We ran vdW-DF3-opt2 on Cs3Te4V (space group #217) and found that its electron band mass is 0.98 m_0.
We ran PET-OMat-S (machine-learned potential) on CdMoPt2 (space group #123) and found that its atomic volume is 16.5 A^3/atom.
We ran PBEsol on LaKSeTe (space group R3m) and found that its minimum optical phonon frequency ω_min at the Γ point (imaginary modes negative) is 88.96 cm^-1, its mean clamped-ion dielectric constant is 6.044, its n∞ (orientational average) is 2.458 and its optical anisotropy Δn (ne − no) is -0.410.
We ran OFR2 on GaMnPd2 (space group #225) and found that its atomic volume is 14.3 A^3/atom.
When HfS2Te2W (space group #164) is calculated with PET-MAD-S 1.6 (machine-learned potential) (remark: doubtful: it includes the strain energy of another functional's geometry), the E_form is -0.64 eV/atom.
When BaRhSi (space group #198) (ε_biax = -1% in the (110) plane) is calculated with CHGNet 0.3.0 (machine-learned potential), the atomic volume is 24.7 A^3/atom.
We ran TPSSh on Ni2In-type BaF2 (at 12 GPa) and found that its calculated direct gap Eg,dir is 7.224 eV and its median optical transition energy is 14.77 eV. In experiments on BaF2 (fluorite, Fm-3m) at ambient pressure, the smallest direct gap is 11.0 eV (single crystal, Γ15-Γ1 interband transition, above exciton peak, reflection spectra).
We ran rVV10 on C2H18HgN2O12S2 (space group P-1) (at 1 GPa) (remark: doubtful: the cell isn't fully relaxed) and found that its electron band mass is 1.27 m_0.
We ran HSE06 on AsSb2Te (space group #12) (P2/m configuration, 50% heteroatomic pairs) (remark: doubtful: a label or description may not fit the structure that was computed) and found that its density of states within about 0.4 eV of the Fermi energy is 0.514 states/eV per atom.
We ran r²SCAN on B2CdTe4 (space group #97) and found that its density of states within about 0.2 eV of the Fermi energy is 0.114 states/eV per atom.
We ran PBEsol on CdSe7Zn6 (space group #160) and found that its E_form is -0.64 eV/atom.
When TiCoPtAl (space group F-43m) (+2.4% uniaxial strain along [001], other dimensions held) is calculated with PET-OMat-S (machine-learned potential), the strain energy is 5.407 meV per atom and the applied uniaxial stress (σ > 0 for tension) is 4.897 GPa.
When Hf5Bi4 (space group I4/m) is calculated with r²SCAN, the density of states within about 0.2 eV of the Fermi energy is 0.947 states/eV per atom.
We ran MACE-MPA-0 (machine-learned potential) on Ba2TlNbO6 (space group Fm-3m) and found that its atomic volume is 15.7 A^3/atom.
We ran PET-MAD-S 1.6 (machine-learned potential) on ScRhIn5 (space group P4/mmm) and found that its atomic volume is 21.8 A^3/atom.
We ran PBEsol on AgCdCsS2 (space group #119) and found that its minimum optical phonon frequency ω_min at the Γ point (imaginary modes negative) is 47.93 cm^-1, its R at 589 nm is 22.72 %, its refractive index at 589 nm is 2.783, its extinction coefficient at 589 nm is 0.304, its refractive index at 193 nm is 2.125 and its extinction coefficient at 193 nm is 2.022.